According to LDA, triclinic Cu₂CdSnTe₄ (P1) has an electronic density of states near the Fermi level (within about 0.4 eV) of 0.336 states/eV per atom.